{"compound": "Zr5CoPb3", "space_group": "#193", "system": "V_{Zr} (q = 0) defect, 4d position, fractional coordinates 1/3, 2/3, 0, zirconium-rich environment", "method": "DFT (r2SCAN)", "unrelaxed formation energy [eV]": 1.73, "change of net moment [μB]": 0.1}